[r2SCAN] a-In–Ga–Zn–O with cation ratio In:Ga:Zn = 1:4:1, O atom (bonded to 3 Ga; 2.71 Å from the defect) at interstitial H (charge -1; as H on metal; nearest metals Zn at 1.6 Å, Ga at 1.8 Å, Ga at 2.7 Å, Ga at 3.4 Å and Ga at 3.4 Å) (remark: not checked against measurements; a learned potential made the glass; usually not the lowest form at this charge; without the cell's charged background, about 0.2 eV higher per unit of positive charge; with the core hole its sign may differ): initial-state O 1s binding energy relative to the average for oxygen in the defect-free film = 0.27 eV, O 1s binding energy shift in the initial-state approximation, relative to the same atom without the defect = -0.29 eV